* MnCr2CoB2 (manganese chromium cobalt boride) (space group Cm): DFT (PBEsol) cell volume per atom 8.7 Å3/atom